First-principles data

DFT (r2SCAN) run on orthorhombic Co2NiB [Pnma], (110) facet finished: surface energy = 2.50 J/m²
r2SCAN+rVV10 run on rhombohedral As2Te2Se [R-3m], (0001) facet finished: surface energy = 0.18 J/m²
r2SCAN+rVV10 run on cubic Ca3PbSe4 [Pm-3m], (310) facet finished: surface energy = 0.65 J/m²
DFT (r2SCAN) run on trigonal BaAs2O6 [P-31m], (11-22) facet finished: surface energy = 0.62 J/m²
DFT (r2SCAN) run on hexagonal pentatitanium trisilicide [P6_3/mcm], (10-11) facet finished: surface energy = 2.36 J/m²
DFT (r2SCAN) run on monoclinic YZrO3 [C2], (10-1) facet finished: surface energy = 1.59 J/m²
DFT (r2SCAN) run on orthorhombic Sc3O4 [Cmmm], (201) facet finished: surface energy = 0.99 J/m²
DFT (PBEsol) run on cubic Mg4Pd5Sn4 [P-43m], (111) facet, alternative slab cut finished: surface energy = 1.02 J/m²
r2SCAN+rVV10 run on rhombohedral TlCu3In6GeSe13 [R3], (01-12) facet finished: surface energy = 0.51 J/m²
DFT (r2SCAN) run on cubic Pd2InSn [Fm-3m], (110) facet finished: surface energy = 0.63 J/m²
DFT (PBEsol) run on rhombohedral CaTaN2 [R-3m], (10-14) facet finished: surface energy = 1.03 J/m²
DFT (r2SCAN) run on tetragonal Al4SiTe4 [I-4], (110) facet finished: surface energy = 0.40 J/m²
DFT (r2SCAN) run on NaAlTi7O16 [Pmm2], (010) surface (remark: perhaps lowered by a distortion) finished: surface energy = 0.37 J/m²
r2SCAN+rVV10 run on monoclinic In4GaN5 [P2_1], (103) facet finished: surface energy = 1.78 J/m²
DFT (r2SCAN) run on Sr2AlRhO6 [Fm-3m], (111) surface finished: surface energy = 1.53 J/m²
DFT (r2SCAN) run on Ba4Ta6O19 [I23], (211) surface finished: surface energy = 0.94 J/m²
DFT (r2SCAN) run on cubic MnNiSn [F-43m], (210) facet finished: surface energy = 1.38 J/m²
DFT (r2SCAN) run on Cs3TaSb8 [C2], (110) surface (remark: may be polar) finished: surface energy = 0.16 J/m²
DFT (r2SCAN) run on cubic TcBe3 [Pm-3m], (111) facet finished: surface energy = 2.17 J/m²
r2SCAN+rVV10 run on rhombohedral YBiZrO5 [R3m], (10-11) facet finished: surface energy = 1.06 J/m²
r2SCAN+rVV10 run on monoclinic Cs2GeTe3 [C2/m], (001) facet finished: surface energy = 0.22 J/m²
r2SCAN+rVV10 run on Sb2Br5Cl [P1], (-221) surface finished: surface energy = 0.12 J/m²
DFT (r2SCAN) run on monoclinic Pb2SnGeTe4 [Cm], (201) facet finished: surface energy = 0.25 J/m²
DFT (r2SCAN) run on AuBe2 [P63/mmc], (10-13) surface finished: surface energy = 1.55 J/m²